Calculated properties

With HSE06@PBE, we obtain for AlSe (C2/m) a calculated minimum direct band gap of 2.815 eV.
With MS2, we obtain for a 2D sheet of MoWS2Te2 a calculated minimum direct band gap of 0.274 eV.
Calculations on indium aluminum nitride (InAlN2) (R-3m, rhombohedral) with r²SCAN yield a calculated minimum direct band gap of 2.951 eV. When Al0.5In0.5N (alloy, wurtzite, P63mc) is measured, the optical gap is 2.56 eV (film, sputtered on sapphire, degenerate n-type 10^20-10^21 cm-3, Burstein-Moss shifted).
Calculations on RbCa2Nb3O10 (P4/mmm) with HSE06@PBE yield a calculated minimum direct band gap of 4.051 eV.
With B3LYP, we obtain for silicon disulfide (SiS2) (P42/nmc, tetragonal) (fixed GeS2 cell) a calculated minimum direct band gap of 3.240 eV.
Calculations on magnesium hafnium tantalum oxide (MgHfTa2O8) (P2, monoclinic) with HSE06@PBE yield a calculated minimum direct band gap of 5.779 eV.
Calculations on GeSiN2O (Cm, monoclinic) (-1.5% (001) biaxial strain, out-of-plane dimension fixed) with HSE06@PBE yield a calculated minimum direct band gap of 5.384 eV.
With PBE0@PBE, we obtain for rutile germanium dioxide (P42/mnm, tetragonal) (+4.5% shear, axes [100] and [001]) a calculated minimum direct band gap of 4.163 eV. Experimentally, unstrained GeO2 (rutile, P42/mnm) has a band gap of 4.6 eV.